We ran SevenNet-0 (machine-learned potential) on ordered CsI₀.₅Br₀.₅ (P4/mmm, no. 123) and found that its formation energy from the elements is -1.75 eV atom⁻¹.

When Te₈Ti₃W (Imm2, no. 44) is calculated with rev-vdW-DF2, the formation energy from the elements is -0.44 eV atom⁻¹.

We ran PBE on AlAs₂Ga₃Sb₂ (Cm, no. 8) and found that its formation energy from the elements is -0.23 eV atom⁻¹.

We ran PET-OMat-S (machine-learned potential) on Ge₂N₈Si₃Sn (Pm, no. 6) and found that its formation energy from the elements is -0.49 eV atom⁻¹.

We ran PBE on TiTa (P-3m1) (remark: doubtful: it includes the strain energy of another functional's geometry) and found that its formation energy from the elements is 0.17 eV atom⁻¹.

We ran PBE on Hf2V2Si3Ge (Pm) and found that its formation energy from the elements is -0.48 eV atom⁻¹.

We ran PET-OMat-S (machine-learned potential) on ordered Ga₀.₅Al₀.₅P (P3m1, no. 156) and found that its formation energy from the elements is -0.52 eV atom⁻¹.

We ran vdW-DF-cx on Al₂C₃Zr₅ (R3̄m, no. 166) (remark: doubtful: it includes the strain energy of another functional's geometry) and found that its formation energy from the elements is -0.82 eV atom⁻¹.

When BaSrHfTiO6 (F-43m) is calculated with r2SCAN, the formation energy from the elements is -3.58 eV atom⁻¹.

When AlC₂InSn₄ (P6̄m2, no. 187) is calculated with vdW-DF2 (remark: doubtful: it includes the strain energy of another functional's geometry), the formation energy from the elements is 0.93 eV atom⁻¹.

When Al₂CoRu (P4/mmm, no. 123) is calculated with vdW-DF-cx, the formation energy from the elements is -0.61 eV atom⁻¹.

When Ta2NbP3 (P-62c) is calculated with PBEsol, the formation energy from the elements is -0.43 eV atom⁻¹.

We ran PBE+D3(BJ) on antimony thiophosphate (SbPS₄) (P3m1, no. 156) and found that its formation energy from the elements is -0.11 eV atom⁻¹.

When AgHg (P2₁3, no. 198) is calculated with PBE, the formation energy from the elements is 0.09 eV atom⁻¹.

When InScN2 (P4/mmm) is calculated with PBEsol, the formation energy from the elements is -0.91 eV atom⁻¹.

We ran r2SCAN on MoNSiZr (R3m, no. 160) and found that its formation energy from the elements is -0.58 eV atom⁻¹.